According to binary-encounter-Bethe (BEB) theory on Hartree-Fock orbitals with an ωB97M-V threshold, gaseous SnEt3 (name: triethyltin) (remark: not checked against measurements) has an electron-impact TICS at 8 eV of 0.243 Å², an electron-impact TICS at 10 eV of 0.761 Å², an electron-impact TICS at 12 eV of 1.75 Å², an electron-impact TICS at 15 eV of 3.68 Å², an electron-impact TICS at 20 eV of 8.48 Å² and an electron-impact TICS at 30 eV of 15.2 Å². At the r2SCAN+rVV10 level, the hydroxyl-covered (111) facet of bixbyite-structured Y2O3 carrying 3.1 bridged OH groups per square nanometer, after taking up 1.0 HF per square nanometer (simulation cell with a 1.94 nm² cross-section parallel to the surface) (remark: from a provisional projection) shows an initial mean ICOHP of intact O–Y backbonds, surface O later bonded to 1 added H of -4.39 eV and a bond-averaged ICOHP for intact back bonds from surface O with 1 added H to neighboring Y, after modification of -2.41 eV. According to r2SCAN+SOC, YIr2Si2 [I4/mmm] (remark: not checked against measurements) has a product of bulk resistivity and electron mean free path for current along a, with constant mean free path of 21.5 ×10⁻¹⁶ Ω m², a product of bulk resistivity and electron mean free path for current along c, with constant mean free path of 12.2 ×10⁻¹⁶ Ω m² and a product of bulk resistivity and electron mean free path, averaged over current directions, with constant mean free path of 17.2 ×10⁻¹⁶ Ω m². At the HISS level, a regular B-N bond near the interface of h-BN on monolayer MoS2 (1.8 Å into the h-BN from interface 1, total charge 0, reaction: among the atoms of B-N + H2, a step that breaks H-H and forms B-H and N-H) (remark: one path at one site in one model; an end point may not be fully relaxed; may include a change elsewhere in the stack; not checked against measurements) shows an energy of the initial state with respect to the neutral site plus free H2 of 0.98 eV and a FS energy referenced to the separated reactants, neutral site and gas-phase H2 of 2.22 eV. According to HSE06 ΔSCF on r2SCAN+rVV10 geometries, a C atom (bonded to 3 H and C; one of 2 alike) of intact adsorbed acetylacetone (enol) on dried amorphous SiO2 surface with strained, exposed Si and a free OH density of 1.4 nm⁻² (adsorbate coverage of 0.69 per nm²) (remark: its lab check passed, but had no case like this; one small patch, and a learned potential made the glass; the surface is metastable, as it has a lower form; at best metastable, as a reacted form is lower) has a C 1s binding energy (referenced to the vacuum level of the adsorbate-free surface, calibrated to one measured line) of 291.37 eV. At the rev-vdW-DF2//PBE0-D3(BJ) level, the gas-phase reaction Ti(CH3)2Cp2 → Ti(CH2)Cp2 + CH4 (remark: not checked against measurements) shows an enthalpy of reaction at 298 K of 81.0 kJ mol⁻¹. According to optB88-vdW//rev-vdW-DF2, conversion of the ring species cyclo[CCCH2CH2CCCH2CH]* to cyclo[CCCH2CHCCCHCH2]* with release of H* onto Ir(211) (remark: not checked against measurements) has a reaction energy at infinite separation of the adsorbed species of -0.14 eV. According to r2SCAN ΔSCF on r2SCAN+rVV10 geometries, a C atom (in C14H17Ru; bonded to 3 C and Ru; one of 2 alike) of the adsorbed product of the step Ru(EtCp)2 → C14H17Ru* + H* (Ru(EtCp)2 dissociates at a C-H bond of an ethyl's CH3) on Ru(0001) with a quarter monolayer of atomic oxygen adsorbed at hcp hollows in a (2×2) arrangement (adsorbate coverage of 0.99 per nm²) (remark: not checked against measurements; the product may have lower forms; the hole is probably overscreened in this small cell) has a core-level C 1s binding-energy shift (relative to C bonded to 3 C and Ru in gaseous Ru(EtCp)2, after adding the adsorbate-free surface's work function) of 0.03 eV and a final-state (screening) part of the C 1s shift (relative to C bonded to 3 C and Ru in gaseous Ru(EtCp)2, after adding the adsorbate-free surface's work function) of -1.38 eV. According to detailed balance with unit sticking on r2SCAN+rVV10//rev-vdW-DF2, SiH3OC(CF3)(CHC(CF3)(O)) on Cu(111) (remark: the same calculation in rev-vdW-DF2 missed its lab check on binding energies) has a log10 of the desorption rate constant in s⁻¹ at 200 °C of 2.9, a log10 of the desorption rate constant in s⁻¹ at 300 °C of 5.7 and a log10 of the desorption rate constant in s⁻¹ at 400 °C of 7.5. At the ωB97M-V//PBE0-D3(BJ) level, the gas-phase reaction SiH3(NSi2H6) + HF → SiH2F(NSi2H6) + H2 (NSi2H6: disilylamido) shows an enthalpy of reaction at 298 K of -137.2 kJ mol⁻¹, a G(products) − G(reactants) at 298 K and 1 bar of -133 kJ mol⁻¹, a G(products) − G(reactants) at 500 K and 1 bar of -130 kJ mol⁻¹ and a G(products) − G(reactants) at 700 K and 1 bar of -128 kJ mol⁻¹. According to HSE, oxygen interstitial in low-density a-InGaZnO4 with a density of 4.75 g cm⁻³ (site giving a peroxo group in the 0 state, bound through one O to two In at 2.17 and 2.25 Å and through the other to Zn at 2.09 Å and In at 2.16 Å) (remark: a learned potential made the glass; not checked against measurements, and a related check on crystals missed; the RPA puts such levels lower in energy; one site in one model; includes a lasting rearrangement of the glass) has a (0/2-) thermodynamic transition level below the conduction band edge of 0.99 eV. At the scalar-relativistic r2SCAN level, an isolated pair of neutral As and Rh atoms (lowest electronic state found, classical scattering by the repulsive part of the potential, by centre-of-mass energy) (remark: not checked against measurements) shows a σ_m at 100 eV of 4.36 Å², a σ_m at 300 eV of 2.85 Å², a σ_m at 1000 eV of 1.55 Å² and a σ_m at 3000 eV of 0.824 Å². At the ωB97M-V//ωB97X-D3(BJ) level, the gas-phase formation of NH3⁺ from Ga(NH3)⁺ by elimination of atomic Ga (remark: not checked against measurements) shows a dissociation energy (T = 0 K) of 5.51 eV. At the RPBE ΔSCF on r2SCAN+rVV10 geometries level, an F atom (in FSi; bonded to Si) of reacted SiF2 (split into FSi (on Ni and Si) and F (on Si)) on clean NiSi(010) (Pnma setting, b the shortest axis) (adsorbate coverage of 0.89 per nm²) (remark: not checked against measurements; the thin slab distorts; the surface is metastable, as it has a lower form; other products may be lower) shows a F 1s binding energy shift relative to F bonded to Si in gas-phase SiF2 (work function of the adsorbate-free surface added) of -3.51 eV. According to B3LYP-D4/C-PCM, the first activated complex formed when an aqueous HF2⁻ ion breaks the scandium–oxygen bond of the Sc2O3 model compound Sc(OH)F(H2O)-OSc(OH)2(H2O) (3 further explicit waters, etchant at 1 mol/L, a path on which the metal first binds the new group; at this point: Sc-F forms) has a Sc–O_LG distance (LG: leaving group) of 2.080 angstrom, a modulus of the imaginary frequency ω_i of 86 cm^-1, a r(Sc–F, forming) of 3.011 angstrom and a ∠(incoming group···central atom–leaving group) of 85 °. According to RPBE//rev-vdW-DF2, the reaction CH3CH2C(O)CHCHCHCHCH* → CH3CH2C(O)CHCHCCHCH* + H* on Mo(110) has an activation energy from the adsorbed reactant of 0.43 eV.